- beta-Ga2O3 (space group C2/m), C on O's site next to Zn on Ga's site, charge +3, on the O site with 3 Ga at 1.84 to 1.94 Å and the Ga site with 4 O at 1.84 to 1.87 Å, atom: Zn with 3 O at 1.89 to 2.33 Å and 2 Ga at 2.44 to 2.58 Å, part of the defect: r²SCAN net Bader charge on Zn in the ground state 0.76 e
- the gas-phase dissociative ionization e⁻ + AlCl2(OtBu) → AlCl2⁺ + OtBu + 2 e⁻: CCSD(T)//ωB97X-D3(BJ) (remark: not checked against measurements) thermochemical onset at 0 K 12.88 eV
- amorphous indium gallium zinc oxide with an atomic ratio of In:Ga:Zn = 2:1:3, Zn atom (bonded to 4 O at 1.94 to 2.02 Å), undefected host, quenched structure no. 7: LAK on r2SCAN geometries (remark: such values missed their lab check; a learned potential made the glass) zinc-67 quadrupolar coupling C_Q -16.4 MHz
- monoclinic ZrO2 (space group P21/c), Nb on Zr's site next to a vacancy of O, charge 0, spin 1/2, on the O site with 4 Zr at a mean 2.21 Å, about C1 symmetry, nucleus: Zr with 7 O at 2.05 to 2.28 Å, 3.41 Å from the atom with the most spin: PBEsol on HSE06 geometries (remark: hardly checked against measurements for such a metal; the isotropic part lacks core polarization) axial hyperfine parameter b of ⁹¹Zr (defined by A∥ = a + 2b) -0.52 MHz
- interstitial V in amorphous Ru72B28, atom relaxed after insertion at the largest voids, unweighted mean over sites: RPBE on r2SCAN geometries (remark: not checked against measurements; a learned potential made the glass) solution energy relative to bulk V -0.50 eV, solution energy at the transition state of the lowest-barrier hop (bulk V reference) 1.07 eV
- wurtzite aluminium nitride, scandium–hafnium complex (Sc_Al–Hf_Al), charge 0, spin 1/2, about C1 symmetry, nucleus: Al with 4 N at 1.84 to 1.91 Å, 3.14 Å from the atom with the most spin: DD-PBE0 on HSE06 geometries ²⁷Al C_Q 3.19 MHz, spin density integrated over the atom's Voronoi cell 0.005 electrons
- initially bare monoclinic HfO2(-111), after adding 10.7 HCl per nm², one impact of a neutral 25 eV Ar atom, normally incident, aimed 1.65 Å from Cl at depth 1.4 Å and 0.67 Å from H at depth 4.0 Å, substrate temperature 0 K, depths relative to the highest substrate atom, negative above it: r2SCAN molecular dynamics (remark: the total energy wasn't well conserved; one trajectory, not a mean) ΔE_pot(t = 544.5 fs) 7.33 eV, ΔE_pot(t = 626.6 fs) 6.58 eV
- cubic metallic rhodium (Rh) (space group Fm-3m), Pd randomly substituted for Rh, 25.0 defects per 100 lattice sites: LDA on PBEsol geometries Fermi-level DOS per atom 1.5 states/(eV atom)
- reaction Ir(C2H4)2(Cp)* → Ir(C2H4)(Cp)* + C2H4* on Ir(211) precovered with 1.6 (Cp) per nm², supercell area of 1.82 nm²: rev-vdW-DF2 (remark: this method missed its lab check on clean surfaces' barriers; the clean surface was searched harder than the layer; the clean surface's value is doubtful) transition-state destabilisation relative to the clean surface, both energies referenced to the gas (positive = less stable) 2.10 eV
- reaction Mo(PhMe)2* → Mo(cyclo[C(CH2)CHCHCHCHCH])(PhMe)* + H* on Mo(110) precovered with 9.1 NH per nm², supercell area of 1.75 nm²: rev-vdW-DF2 (remark: this method missed its lab check on clean surfaces' barriers; the layer has a lower arrangement that the search missed; the barrier may be too high, as the path starts above the reactants' lowest state; the layer rearranges into a higher form than its reference, and a lower one may exist; any barrier to entering the layer is left out) transition-state level on the energy profile, with the gas-phase reactant as zero -0.04 eV
- β-Si3N4(0001) with 6.0 Si-H and 6.0 NH per nm², surface N atom (bonded to 2 Si, and to O of the adsorbate; 0.3 Å above the adsorbate-free surface's top heavy atom) beside reacted O3 (split into OH (with H from the slab, on Si), O (on Si) and O (on N)), at a coverage of 0.67/nm²: r2SCAN on r2SCAN+rVV10 geometries (remark: other products may be lower; less sure, as electrons probably drifted into a level that the hole pulls down) q_Bader(N) with the core hole (hole charge included) -0.91 e
- Pt₁ on 3% biaxially strained (tensile) monolayer WS2: transition-state theory on HSE06//r2SCAN+rVV10 with r2SCAN+rVV10's prefactor (remark: the same calculation in r2SCAN+rVV10 missed its lab check on barriers) Γ_hop per path in the easiest direction at 25 °C 250 s⁻¹, Γ_hop per path in the easiest direction at 100 °C 30000 s⁻¹, Γ_hop per path in the easiest direction at 250 °C 6.9e+06 s⁻¹, Γ_hop per path in the easiest direction at 400 °C 1.4e+08 s⁻¹
- zincblende gallium monophosphide, palladium incorporated on the gallium sublattice (Pd_Ga), energetically preferred configuration in each charge state: HSE (remark: the spin is unsure; not checked against measurements) Fermi level above E_V at which the stable charge state changes between 0 and -1, for a hydrostatic volume change of -1.5% 0.813 eV, Fermi level above E_V at which the stable charge state changes between 0 and -1, for a hydrostatic volume change of +1.5% 0.822 eV, charge transition level ε(0/-1) relative to the VBM at -2% biaxial strain in the (001) plane, most favorable defect orientation 0.625 eV, charge transition level ε(0/-1) relative to the VBM at +2% biaxial strain in the (001) plane, most favorable defect orientation 0.611 eV, Fermi level above E_V at which the stable charge state changes between 0 and -1, for the lowest-energy defect orientation at -1% strain under uniaxial stress along [110] 0.734 eV, Fermi level above E_V at which the stable charge state changes between 0 and -1, for the lowest-energy defect orientation at +1% strain under uniaxial stress along [110] 0.726 eV
- amorphous indium gallium zinc oxide with an atomic ratio of In:Ga:Zn = 3:2:1, Ga atom (neighbours O at 1.86, 1.87, 1.99 and 2.04 Å; H at 1.67 Å; nearest metal Zn at 2.85 Å; 1.67 Å from the defect) at interstitial H (charge -1; as H on metal; nearest metals Ga at 1.7 Å, Zn at 1.7 Å, Ga at 2.4 Å, In at 2.9 Å and In at 2.9 Å): r²SCAN (remark: such values missed their lab check; a learned potential made the glass; usually not the lowest form at this charge; the sign means little, as η is near 1) ⁷¹Ga quadrupole coupling constant (C_Q) -23.1 MHz, η (EFG) 0.99
- CuAu-I ordered InGaAs2 (space group P-4m2), In on As's site, an ordered alloy, in its lowest form at each charge: DD-r2SCAN (remark: the spin is unsure; not checked against measurements) relaxation volume of the defect with charge +2, electron chemical potential at the VBM 19.8 Å3, defect relaxation volume in charge state +2 at E_F = E_CBM 51.7 Å3, sensitivity of the defect formation energy to biaxial tensile strain in the (001) plane, charge state +2, electron chemical potential at the VBM -171 meV/%, lower limit over orientations of the formation energy vs. tensile strain slope, [100] uniaxial stress in the tetragonal setting, charge +2, Fermi energy at the valence band edge -157 meV/%, maximum strain derivative of the defect formation energy over orientations, uniaxial tension along [100] of the tetragonal cell, charge state +2, Fermi level at the VBM -11 meV/%
- α-In2Se3-structured Ga2Te3 single layer, polar start, lower cation fourfold and upper cation sixfold coordinated, relaxed: HSE06 on r2SCAN+rVV10 geometries (remark: not checked against measurements; the polar form is unstable; another form is lower than the polar one) VBM energy at 0.30 of the Γ→M path referenced to the vacuum level above -5.551 eV, CB edge position (M point) vs. top vacuum level -4.807 eV
- amorphous HfO2 film on amorphous InGaZn4O7, O atom (bonded to 1 Ga at 1.85 Å, 1 Zn at 2.02 Å and 2 In at 2.25 to 2.27 Å; 2.3 Å from the defect's centre; 3.2 Å into the amorphous InGaZn4O7 from the interface) at a Zn vacancy with added H (charge -1; 1.4 Å into the amorphous InGaZn4O7 from the interface) in a stack: r2SCAN ΔSCF on HSE06 geometries (remark: atoms' shifts narrowly missed their lab check; one small model of the interface; includes a wider rearrangement of the stack; the passivant doesn't stay bonded at the defect) O 1s CLS vs. mean BE inside defect-free a-InGaZn4O7 0.10 eV
- bimolecular oxidative-addition reaction between Pt(CH2CHCH2)2(g) and HBr(g) producing PtH(CH2CHCH2)2Br(g): transition-state theory with Eckart tunneling on ωB97M-V//ωB97X-D3(BJ) (remark: this method missed its lab check on rates; may be far slower at low pressure) common logarithm of the high-pressure limiting rate coefficient in cm³ molecule⁻¹ s⁻¹ at 100 °C -21.4, common logarithm of the high-pressure limiting rate coefficient in cm³ molecule⁻¹ s⁻¹ at 200 °C -19.6, common logarithm of the high-pressure limiting rate coefficient in cm³ molecule⁻¹ s⁻¹ at 300 °C -18.4, common logarithm of the high-pressure limiting rate coefficient in cm³ molecule⁻¹ s⁻¹ at 400 °C -17.6
- Si(SiH3)3–Br + HF reaction in water (Si–Br cleavage, cluster model of Si following a halogen etch), 4 additional explicit water molecules, 1 M etchant, associative mechanism: ωB97M-V/C-PCM//B3LYP-D4 (remark: this method missed its lab check) free energy of the pre-reaction complex with respect to the isolated reactants at 25 °C 32.9 kJ/mol, G_rel of the intermediate (adduct, 25 °C, separated reactants as reference) 1.4 kJ/mol, G(product complex) − G(separated reactants) at 25 °C -15.5 kJ/mol
- Ti substituting for Si at the coincidence interface of tetragonal MoSi2(110) with Ti-terminated TiN(111), interfacial solute density of one atom per 0.71 nm², 4:9 surface cells in coincidence at 0.1°, TiN side strained by 0.9% and 0.6%: RPBE (remark: not checked against measurements; an idealized interface, with no sites tried inside the TiN) min E_seg vs. substitutional solute in bulk MoSi2 (E_seg < 0: segregation favored) -0.60 eV
- gaseous AlC12H25N2 in the saturated vapor over solid Al2(C8H15N2)2(Et)4 (C8H15N2 has SMILES CCC(C)N=C1CCC[N-]1), crystalline molecular solid, P21/c symmetry, primitive-cell Z = 2: rev-vdW-DF2 (remark: this method missed its lab check on differences between like compounds; melting and decomposition are ignored; this method overstates metal-organics' vapor pressures, on average over tenfold; this functional's sublimation energies depend on the pseudopotentials) vapour-phase mole fraction at the temperature where the vapour pressure reaches 1 Torr 1
- α-cristobalite SiO2(101) with 4.9 single silanols per nm², band of the O-H stretch of weakly hydrogen-bonded OH bonded to Si (one mode per cell) at the reacting site after the step O-H* + SiMe3(NC4H8) → O-SiMe2(NC4H8)* + CH4, 1.6 nm² cell: r2SCAN+rVV10 (remark: the product may have lower forms) average interatomic distance in the bonds that stretch 0.967 Å, Cartesian force constant of the bonded pair projected onto the bond axis 47.4 eV/Å², H···O H-bond distance 2.30 Å
- RhSi (space group Pnma), interstitial I, I takes a site of Si and pushes that atom out, under 1 bar each of HI and H2, if no compound forms: PBEsol on rescaled r2SCAN geometries (remark: not checked against measurements; the lowest interstitial has a host atom off its site, which may take a high barrier to reach; the small cell strains the interstitial, raising its energy) base-10 logarithm of the solid solubility of iodine at 100 °C in atoms per matrix atom -85.9, base-10 logarithm of the solid solubility of iodine at 400 °C in atoms per matrix atom -50.0, base-10 logarithm of the solid solubility of iodine at 800 °C in atoms per matrix atom -33.2
- zincite (zinc monoxide), vacancy–gallium complex (V_O–Ga_Zn), total magnetic moment 1 μB for q = +2 and 0 μB for q = +1: HISS (remark: one charge is never the lowest (negative U); the pair isn't bound at some charges; such values missed their lab check) 0 K emission peak width (FWHM) for capture of a CBM electron by the +2 charge state 0.38 eV
- Ruddlesden-Popper Sr5Ti4O13 with 1 Ti replaced by Sn per 2 formula units, C2 space group, no applied stress: DD-PBE0 on r2SCAN+rVV10 geometries (remark: not checked against measurements) calculated E_g 3.49 eV
- free-standing (111) slab of polar orthorhombic (Pca21) Hf0.5Zr0.5O2 with 6 cation layers, polar axis c, Hf and Zr in alternate planes, with 1 × (OH⁻ added on the positive face and H⁺ added on the negative face), doped with 1 La for Hf and 1 interstitial H per 45 Å² cell, dopants in the middle layers: one-shot HSE06 on r2SCAN+rVV10 orbitals and geometries (remark: not checked against measurements; sensitive to the arrangement of H; the k-mesh can miss a band edge) IE (positive polar face) 7.34 eV, ionization energy of the negative polar surface 6.92 eV, P+ surface electron affinity 1.89 eV, E_ea (negatively polarised face) 1.47 eV, calculated E_g (counting any surface states) 5.45 eV
- clean (110) surface of tungsten, C atom (in CH3; bonded to 3 H, and to 3 W of the surface; one of 3 alike) of the adsorbed product of the step AlMe* → Al* + Me* (earlier: AlMe3 monomer dissociates at its bond to Me, then the fragment gives Me to the face), at a coverage of 0.88/nm²: r2SCAN on r2SCAN+rVV10 geometries (remark: the product may have lower forms) C Bader charge (ground state) -0.63 e, q_Bader(C) with the core hole (hole charge included) -1.32 e, increase in the adsorbate's Bader electron population with the core hole (an overestimate of the charge transfer) 0.64, initial-state C 1s CLS range over like atoms (max − min) 0.10 eV
- bixbyite-phase Y2O3(111) after hydroxylation, with 3.1 OH/nm² in bridging positions, C atom (in C5HF6O2; bonded to O and 2 C; one of 2 alike) of reacted hexafluoroacetylacetone (enol) (split into C5HF6O2 (on Y) and H (on O)), at a coverage of 0.52/nm²: r2SCAN ΔSCF on r2SCAN+rVV10 geometries (remark: its lab check passed, but had no case like this; other products may be lower; less sure, as electrons probably drifted into a level that the hole pulls down) BE(C 1s) relative to E_vac of the surface prior to adsorption (single-line experimental calibration) 291.84 eV
- amorphous Ga-Zn mixed oxide with a molar Ga-to-Zn ratio of 5:1, O atom (bonded to 2 Ga and 1 Zn; 2.78 Å from the defect) at an O vacancy (charge 0; the missing O was bonded to 3 Ga; nearest metals Ga at 1.6 Å, Ga at 1.7 Å, Ga at 2.1 Å, Zn at 2.8 Å and Ga at 3.0 Å): LAK on r2SCAN geometries (remark: such values missed their lab check; a learned potential made the glass) nuclear quadrupole coupling constant C_Q of ¹⁷O -6.03 MHz
- In2O3 with an amorphous structure, O atom (bonded to 4 In; 3.49 Å from the defect) at an O vacancy holding two H (charge 0; as two H on metals; the missing O was bonded to 4 In; nearest metals In at 2.1 Å, In at 2.2 Å, In at 2.4 Å, In at 2.9 Å and In at 3.9 Å): LAK on r2SCAN geometries (remark: such values missed their lab check; a learned potential made the glass) nuclear quadrupole coupling constant C_Q of ¹⁷O 2.43 MHz
- hexagonal Al3Ir (space group P6_3/mmc), suspended (11-20)-oriented film, 0.64 nm in thickness,, 3-monolayer film, J ∥ [0001], 300 K: PBEsol + non-self-consistent spin-orbit coupling on rescaled r2SCAN geometries (remark: not checked against measurements) ballistic conductance per unit width 3.22 G₀/nm, ballistic conductance per unit area 0.390 ×10¹⁵ S/m², per-area ballistic conductance ratio (G/A)/(G/A)_bulk 1.03, ratio of electrical conductivity to that of the bulk for a common constant relaxation time 0.820
- corundum (aluminium oxide), sodium incorporated on the aluminum sublattice (Na_Al), charge +1, spin 3/2, about C3 symmetry, nucleus: Al with 6 O at 1.83 to 2.00 Å, 1.86 Å from the atom with the most spin, mean of 3 alike: PBEsol on HSE06 geometries (remark: the ground state is unsure; the isotropic part lacks core polarization) a_iso(²⁷Al) -4.71 MHz, ²⁷Al anisotropic hyperfine constant b (A∥ = a + 2b) 0.24 MHz